DFT results

compound; space group; case; functional; remark; result
Pd₂Cu₃; P4/mmm, no. 123; +3.38% shear strain between [110] and [001]; DFT-LDA; -; "strain energy 5.130 meV atom⁻¹; stress in shear 3.897 GPa"
BiSbS₂I₂; Pmn2₁, no. 31; +1.5% uniaxial strain along [100]; DFT-LDA; -; "strain energy 0.874 meV atom⁻¹; applied uniaxial stress (σ > 0 for tension) 0.665 GPa"
ordered Sn₀.₂₅Si₀.₂₅Ge₀.₅; R3m, no. 160; +3% biaxial strain in the (0001) plane, other dimensions held; SevenNet-l3i5 (machine-learned potential); -; "strain energy 19.72 meV atom⁻¹; avg. in-plane stress (+ = tension) 3.897 GPa"
h-BN; -; +2% uniaxial strain along [11-20], other dimensions held; GFN1-xTB (tight binding); -; "strain energy 9.293 meV atom⁻¹; applied uniaxial stress (σ > 0 for tension) 15.90 GPa"
InAl3As4; Cm; +1% uniaxial strain along [001]; GGA-PBEsol; -; "strain energy 0.679 meV atom⁻¹; applied uniaxial stress (σ > 0 for tension) 0.947 GPa"
YO; F-43m, no. 216; +1% biaxial strain in the (110) plane; CHGNet 0.3.0 (machine-learned potential); -; "strain energy 0.669 meV atom⁻¹; avg. in-plane stress (+ = tension) 0.653 GPa"
ordered Hf₀.₂₅Ti₀.₇₅O₂; P-4m2, no. 115; +4.5% shear strain between [110] and [001]; MACE-MPA-0 (machine-learned potential); doubtful: the cells may differ in a second way, such as a distortion that only some of them made, so their differences needn't come from the stated change; strain energy 3.263 meV atom⁻¹
Ga6AlAs6Sb; Cm; -1.6% biaxial strain in the (001) plane; GFN1-xTB (tight binding); -; "strain energy 3.791 meV atom⁻¹; avg. in-plane stress (+ = tension) -1.579 GPa"